Computed values

Within HSE06@PBE, PHF₂ [P2₁2₁2₁, No. 19] is found to have a calculated band gap of 4.22 eV.

Within PBE+D3(BJ), Al3B3N4Sb2 [P3m1] is found to have an average distance from each atom to its closest neighbor of 1.928 Å, a cell length a of 2.921 Å and an average Sb-site bond length (3 nearest neighbors) of 2.687 Å.

Within GGA-PBEsol, manganese thiochromite [C2/m, No. 12] (-1.2% uniaxial strain along [010]) is found to have a net spin moment of 0.17 μB/atom. Experiment gives unstrained MnCr2S4 (spinel, Fd-3m) a saturation moment per atom of 0.171 μB (canted Yafet-Kittel spin structure).

Within PBE+U, BaCdCr4O8 [Imm2] is found to have a ΔHf of -1.98 eV/atom.

Within GGA-PBEsol, thortveitite-type cadmium pyrovanadate (-3.6% biaxial strain in the (001) plane) is found to have a calculated band gap of 2.24 eV.

Hg₆S₂Se₃Te [P3m1, No. 156] (-1% biaxial strain in the (0001) plane) was studied in r²SCAN, where its atomic volume equals 29.0 Å^3/atom.

Within GGA-PBEsol, alpha-quartz silicon dioxide (+1% biaxial strain in the (0001) plane) is found to have a lowest zone-center optical phonon frequency (negative if imaginary) of 115.2 1/cm.

Within GGA-PBEsol, TaNb5As2P4 [Imm2] (-0.5% uniaxial strain along [001]) is found to have an atomic volume of 16.0 Å^3/atom.